Formula	Space group	System	Theory	Remark	Result
Rh	-	migration of the Ge_Rh–V_Rh pair, path: the lowest for long-range travel	PBEsol	this method missed its lab check	migration volume ΔVm = ∂Em/∂P 2.3 Å^3; lowest slope of migration energy vs. tensile biaxial strain in the (111) plane among hop orientations -87 meV/%; strain derivative of the migration barrier for biaxial strain in the (111) plane (tensile positive), maximum over orientations -18 meV/%; smallest signed change in migration barrier per unit tensile strain over all orientations, uniaxial stress along [100] -103 meV/%; max. dE_m/dε over orientations (uniaxial stress ∥ [100], tensile ε > 0) 27 meV/%
rutile SnO₂	-	migration of the F_O–V_O pair, path: the lowest for long-range travel, charge +3	PBEsol	the pair may not be bound; a rival form or path lies close; not checked against measurements	migration volume ΔVm = ∂Em/∂P -0.4 Å^3; biaxial strain sensitivity of the activation energy for migration, (001) plane, tension positive 17 meV/%; smallest signed change in migration barrier per unit tensile strain over all orientations, uniaxial stress along [100] -42 meV/%; max. dE_m/dε over orientations (uniaxial stress ∥ [100], tensile ε > 0) 48 meV/%
GaAs	-	P hopping between interstitial positions, path: the lowest for long-range travel, charge +1	r2SCAN	a rival form or path lies close; this method missed its lab check	migration volume ΔVm = ∂Em/∂P -0.5 Å^3; lowest slope of migration energy vs. tensile biaxial strain in the (001) plane among hop orientations -25 meV/%; strain derivative of the migration barrier for biaxial strain in the (001) plane (tensile positive), maximum over orientations 37 meV/%; smallest signed change in migration barrier per unit tensile strain over all orientations, uniaxial stress along [110] -50 meV/%; max. dE_m/dε over orientations (uniaxial stress ∥ [110], tensile ε > 0) 45 meV/%
theta-Al₂O₃	C2/m	migration of the Ga_Al–V_Al pair, path: the lowest for long-range travel along one line, charge -3	HSE06	a rival form or path lies close; not checked against measurements	migration volume ΔVm = ∂Em/∂P -1.1 Å^3; biaxial strain sensitivity of the activation energy for migration, (001) plane, tension positive -47 meV/%; strain derivative of the migration barrier for uniaxial stress along [100] (tensile strain positive) 44 meV/%
W	-	migration of the In_W–V_W pair, path: the lowest for long-range travel	RPBE	the same calculation in PBEsol missed its lab check	migration volume ΔVm = ∂Em/∂P 1.0 Å^3; lowest slope of migration energy vs. tensile biaxial strain in the (110) plane among hop orientations -89 meV/%; strain derivative of the migration barrier for biaxial strain in the (110) plane (tensile positive), maximum over orientations 65 meV/%; smallest signed change in migration barrier per unit tensile strain over all orientations, uniaxial stress along [100] -14 meV/%; max. dE_m/dε over orientations (uniaxial stress ∥ [100], tensile ε > 0) 4 meV/%
fluorite-type CoSi₂	Fm3̄m	migration of the Nb_Co–V_Co pair, path: the lowest for long-range travel	RPBE	a rival form or path lies close; not checked against measurements	migration volume ΔVm = ∂Em/∂P 5.9 Å^3; lowest slope of migration energy vs. tensile biaxial strain in the (001) plane among hop orientations -202 meV/%; strain derivative of the migration barrier for biaxial strain in the (001) plane (tensile positive), maximum over orientations 114 meV/%; smallest signed change in migration barrier per unit tensile strain over all orientations, uniaxial stress along [100] -114 meV/%; max. dE_m/dε over orientations (uniaxial stress ∥ [100], tensile ε > 0) 81 meV/%
monoclinic HfO₂	P2₁/c	Co hopping between interstitial positions, path: the lowest for long-range travel along one line, charge +2	HSE06	a change of spin could lower the barrier; a rival form or path lies close; not checked against measurements	migration volume ΔVm = ∂Em/∂P 6.2 Å^3
Ir	-	migration of the Co_Ir–V_Ir pair, path: the lowest for long-range travel	PBEsol	this method missed its lab check	migration volume ΔVm = ∂Em/∂P 2.3 Å^3; lowest slope of migration energy vs. tensile biaxial strain in the (111) plane among hop orientations -121 meV/%; strain derivative of the migration barrier for biaxial strain in the (111) plane (tensile positive), maximum over orientations -64 meV/%; smallest signed change in migration barrier per unit tensile strain over all orientations, uniaxial stress along [100] -138 meV/%; max. dE_m/dε over orientations (uniaxial stress ∥ [100], tensile ε > 0) 32 meV/%
AlAs	-	P hopping between interstitial positions, path: the lowest for long-range travel, charge +1	PBEsol	a rival form or path lies close; not checked against measurements	migration volume ΔVm = ∂Em/∂P 0.3 Å^3; lowest slope of migration energy vs. tensile biaxial strain in the (001) plane among hop orientations -28 meV/%; strain derivative of the migration barrier for biaxial strain in the (001) plane (tensile positive), maximum over orientations 12 meV/%; smallest signed change in migration barrier per unit tensile strain over all orientations, uniaxial stress along [110] -61 meV/%; max. dE_m/dε over orientations (uniaxial stress ∥ [110], tensile ε > 0) 34 meV/%
hcp Co	-	migration of the Ge_Co–V_Co pair, path: the lowest for long-range travel	RPBE	a rival form or path lies close; this method missed its lab check	migration volume ΔVm = ∂Em/∂P 1.9 Å^3; biaxial strain sensitivity of the activation energy for migration, (001) plane, tension positive -33 meV/%; smallest signed change in migration barrier per unit tensile strain over all orientations, uniaxial stress along [100] -38 meV/%; max. dE_m/dε over orientations (uniaxial stress ∥ [100], tensile ε > 0) 49 meV/%
Nb	-	H hopping between interstitial positions, path: the lowest for long-range travel	PBEsol	an unconfirmed saddle; this method missed its lab check	migration volume ΔVm = ∂Em/∂P 0.1 Å^3
GaN	-	migration of the Sc_Ga–V_Ga pair, path: the lowest for long-range travel within one plane, charge -3	HSE06	a rival form or path lies close; not checked against measurements	migration volume ΔVm = ∂Em/∂P -2.2 Å^3; biaxial strain sensitivity of the activation energy for migration, (001) plane, tension positive 109 meV/%; smallest signed change in migration barrier per unit tensile strain over all orientations, uniaxial stress along [100] -22 meV/%; max. dE_m/dε over orientations (uniaxial stress ∥ [100], tensile ε > 0) 141 meV/%
Au	-	O hopping between interstitial positions, path: the lowest for long-range travel	PBEsol	this method missed its lab check	migration volume ΔVm = ∂Em/∂P 0.0 Å^3; lowest slope of migration energy vs. tensile biaxial strain in the (111) plane among hop orientations -37 meV/%; strain derivative of the migration barrier for biaxial strain in the (111) plane (tensile positive), maximum over orientations 13 meV/%; strain derivative of the migration barrier for uniaxial stress along [100] (tensile strain positive) 0 meV/%
cubic Y2O3	Ia-3	As migration by the interstitial mechanism, path: the lowest for long-range travel, charge -1	r2SCAN	a rival form or path lies close; not checked against measurements	migration volume ΔVm = ∂Em/∂P -0.9 Å^3; lowest slope of migration energy vs. tensile biaxial strain in the (001) plane among hop orientations -112 meV/%; strain derivative of the migration barrier for biaxial strain in the (001) plane (tensile positive), maximum over orientations 74 meV/%; smallest signed change in migration barrier per unit tensile strain over all orientations, uniaxial stress along [110] -91 meV/%; max. dE_m/dε over orientations (uniaxial stress ∥ [110], tensile ε > 0) 85 meV/%
CuAu-I ordered InGaAs2	P-4m2	C migration by the interstitial mechanism, an ordered alloy, path: the lowest for long-range travel within one plane, charge +2	r2SCAN	a rival form or path lies close; not checked against measurements	migration volume ΔVm = ∂Em/∂P 3.7 Å^3; biaxial strain sensitivity of the activation energy for migration, (001) plane, tension positive 21 meV/%; lower limit over orientations of the change in hopping barrier per unit tensile strain, uniaxially stressed along [100] of the tetragonal cell -35 meV/%; maximum strain derivative of the migration barrier over orientations, for tensile strain under uniaxial stress along [100] of the tetragonal cell 56 meV/%
3C-SiC	F-43m	Ga migration by the interstitial mechanism, path: the lowest for long-range travel, charge +3	HSE06	a rival form or path lies close; not checked against measurements	migration volume ΔVm = ∂Em/∂P 1.7 Å^3; biaxial strain sensitivity of the activation energy for migration, (001) plane, tension positive -33 meV/%; smallest signed change in migration barrier per unit tensile strain over all orientations, uniaxial stress along [110] -60 meV/%; max. dE_m/dε over orientations (uniaxial stress ∥ [110], tensile ε > 0) 25 meV/%